triclinic CuSeO4·5H2O [P-1, #2] was studied in r2SCAN+rVV10 shifted to the HSE06 gap, where its E_onset (direct absorption, α = 1/μm) equals 4.67 eV, its calculated offset of the absorption onset above the band gap equals 0.04 eV, its E_onset (direct absorption, α = 10/μm) equals 6.90 eV, its α_direct at λ = 589 nm equals 0.00 per μm and its theoretical maximum power conversion efficiency of a 0.5 μm thick solar cell from direct absorption equals 0.0 %.

Within r2SCAN+rVV10 shifted to the HSE06 gap, monoclinic C13H18BF4NO2 [P21, #4] is found to have an E_onset (direct absorption, α = 1/μm) of 5.40 eV, a calculated offset of the absorption onset above the band gap of 0.03 eV, an E_onset (direct absorption, α = 10/μm) of 5.53 eV, an α_direct at λ = 589 nm of 0.00 per μm and a theoretical maximum power conversion efficiency of a 0.5 μm thick solar cell from direct absorption of 0.0 %.

orthorhombic K3Sn5Cl3F10 [Cmcm, #63] was studied in r2SCAN+rVV10 shifted to the HSE06 gap, where its E_onset (direct absorption, α = 1/μm) equals 4.28 eV, its calculated offset of the absorption onset above the band gap equals 0.30 eV, its E_onset (direct absorption, α = 10/μm) equals 4.36 eV, its α_direct at λ = 589 nm equals 0.00 per μm and its theoretical maximum power conversion efficiency of a 0.5 μm thick solar cell from direct absorption equals 0.0 %.

Within r2SCAN+rVV10 shifted to the HSE06 gap, trigonal Bi3TeCl7 [P3m1, #156] is found to have an E_onset (direct absorption, α = 1/μm) of 3.44 eV, a calculated offset of the absorption onset above the band gap of 0.38 eV, an E_onset (direct absorption, α = 10/μm) of 3.55 eV, an α_direct at λ = 589 nm of 0.00 per μm and a theoretical maximum power conversion efficiency of a 0.5 μm thick solar cell from direct absorption of 1.3 %.

K2Fe(SO4)2·6H2O Tutton salt was studied in r2SCAN+U shifted to the HSE06 gap, where its E_onset (direct absorption, α = 1/μm) equals 6.50 eV, its calculated offset of the absorption onset above the band gap equals 2.17 eV, its E_onset (direct absorption, α = 10/μm) equals 8.18 eV, its α_direct at λ = 589 nm equals 0.00 per μm and its theoretical maximum power conversion efficiency of a 0.5 μm thick solar cell from direct absorption equals 0.0 %.

Cu4O(AsO4)2 [P-1] was studied in r2SCAN shifted to the HSE06 gap, where its E_onset (direct absorption, α = 1/μm) equals 3.83 eV, its calculated offset of the absorption onset above the band gap equals 0.12 eV, its E_onset (direct absorption, α = 10/μm) equals 3.98 eV, its α_direct at λ = 589 nm equals 0.00 per μm and its theoretical maximum power conversion efficiency of a 0.5 μm thick solar cell from direct absorption equals 0.2 %.

Within r2SCAN shifted to the HSE06 gap, Cu(HSeO3)2 [P21/c] is found to have an E_onset (direct absorption, α = 1/μm) of 4.34 eV, a calculated offset of the absorption onset above the band gap of 0.05 eV, an E_onset (direct absorption, α = 10/μm) of 4.34 eV, an α_direct at λ = 589 nm of 0.00 per μm and a theoretical maximum power conversion efficiency of a 0.5 μm thick solar cell from direct absorption of 0.0 %.

triclinic Al(NH3)3Cl3 [P-1, #2] was studied in r2SCAN+rVV10 shifted to the HSE06 gap, where its E_onset (direct absorption, α = 1/μm) equals 6.79 eV, its calculated offset of the absorption onset above the band gap equals 0.33 eV, its E_onset (direct absorption, α = 10/μm) equals 7.59 eV, its α_direct at λ = 589 nm equals 0.00 per μm and its theoretical maximum power conversion efficiency of a 0.5 μm thick solar cell from direct absorption equals 0.0 %.

Within r2SCAN shifted to the HSE06 gap, H-type La2Si2O7 is found to have an E_onset (direct absorption, α = 1/μm) of 6.88 eV, a calculated offset of the absorption onset above the band gap of 0.04 eV, an E_onset (direct absorption, α = 10/μm) of 7.15 eV, an α_direct at λ = 589 nm of 0.00 per μm and a theoretical maximum power conversion efficiency of a 0.5 μm thick solar cell from direct absorption of 0.0 %.

monoclinic Ba2ScAlO5 [Cm, #8] was studied in r2SCAN shifted to the HSE06 gap, where its E_onset (direct absorption, α = 1/μm) equals 3.88 eV, its calculated offset of the absorption onset above the band gap equals 0.57 eV, its E_onset (direct absorption, α = 10/μm) equals 6.03 eV, its α_direct at λ = 589 nm equals 0.00 per μm and its theoretical maximum power conversion efficiency of a 0.5 μm thick solar cell from direct absorption equals 0.5 %.

Within r2SCAN shifted to the HSE06 gap, NaLiAl4Si2O10(OH)2 [C2] is found to have an E_onset (direct absorption, α = 1/μm) of 7.55 eV, a calculated offset of the absorption onset above the band gap of 0.31 eV, an E_onset (direct absorption, α = 10/μm) of 8.44 eV, an α_direct at λ = 589 nm of 0.00 per μm and a theoretical maximum power conversion efficiency of a 0.5 μm thick solar cell from direct absorption of 0.0 %.

Within r2SCAN shifted to the HSE06 gap, rhombohedral KAsF6 [R-3m, #166] is found to have an E_onset (direct absorption, α = 1/μm) of 8.69 eV, a calculated offset of the absorption onset above the band gap of 0.73 eV, an E_onset (direct absorption, α = 10/μm) of 9.06 eV, an α_direct at λ = 589 nm of 0.00 per μm and a theoretical maximum power conversion efficiency of a 0.5 μm thick solar cell from direct absorption of 0.0 %.